Computed values

DFT-PBE run on CuCo in P-6m2 finished: ΔE_f = 0.2 eV/atom
PET-OMat-S (machine-learned potential) run on NiSi2P3 in Imm2 finished: ΔE_f = -0.3 eV/atom
MACE-MPA-0 (machine-learned potential) run on ordered La2Hf0.5Ti1.5O7 in R-3m finished: ΔE_f = -3.5 eV/atom
MACE-MPA-0 (machine-learned potential) run on TiSnSe4 in P2/m (remark: doubtful: it includes the strain energy of another functional's geometry) finished: ΔE_f = -0.7 eV/atom
SevenNet-l3i5+D3(BJ) (machine-learned potential) run on alpha-quartz GeO2 finished: ΔE_f = -1.7 eV/atom [measured: formation enthalpy -132.3 kcal/mol (hexagonal, α-quartz type, 298 K)]
PBE+D3(BJ) run on Sn3S2Se3Te in Cm finished: ΔE_f = -0.4 eV/atom
DFT-PBE run on AlScO3 in C2/m finished: ΔE_f = -3.2 eV/atom
DFT-PBE run on PbSnGe2 in P3m1 finished: ΔE_f = 0.2 eV/atom
DFT (LDA) run on Pt7PdSe8 in Pm (remark: doubtful: it includes the strain energy of another functional's geometry) finished: ΔE_f = -0.3 eV/atom
DFT-r2SCAN run on ordered In0.75Ga0.25Te0.5Se0.25S0.25, two-dimensional structure finished: ΔE_f = -0.6 eV/atom
PET-OMat-S (machine-learned potential) run on Sn3Si7C2 in Cm finished: ΔE_f = 0.4 eV/atom
DFT-PBE run on VW3S8 in Pmm2 (remark: doubtful: it includes the strain energy of another functional's geometry) finished: ΔE_f = -0.9 eV/atom
SCAN run on NbP in I41md (remark: doubtful: it includes the strain energy of another functional's geometry) finished: ΔE_f = -1.1 eV/atom
PET-OMat-S (machine-learned potential) run on WGe in P2_13 finished: ΔE_f = 0.1 eV/atom
WC run on GaCs3Cl6 in Fm-3m finished: ΔE_f = -1.9 eV/atom
MACE-MPA-0 (machine-learned potential) run on Mg2GeSiN4 in Pc finished: ΔE_f = -0.9 eV/atom